At the ωB97M-V/SMD//B3LYP-D4 level, Si-H bond cleavage in SiH(GeH3)(OH)-H (SiGe cluster model) by aqueous HF2⁻ (extra explicit waters: 3, etchant: 1 M, mechanism: associative) (remark: this method missed its lab check) shows an electronic energy of the pre-reaction complex with respect to the separated reactants of -40.1 kJ/mol, an E_el(TS1, Si-F formation) − E_el(separated reactants) of -4.1 kJ/mol, an electronic energy of the intermediate (IM, adduct) relative to the separated-reactant asymptote of -28.9 kJ/mol, an electronic energy of TS2 (Si–H bond cleavage and H transfer) relative to separated reactants of 3.2 kJ/mol and a relative electronic energy of the product complex (separated reactants set to zero) of -129.9 kJ/mol.